Simulation summary

Al(CH3CH(CH2)CH3)Cp adsorbed on Al-terminated θ-CuAl2(001)
functional: rev-vdW-DF2
remark: a bond is so stretched that an adsorbate may be little more than its pieces
work function change on adsorption (one adsorbate per 1.83 nm²): -0.12 eV
highest harmonic wavenumber of the adsorbate: 3083 cm-1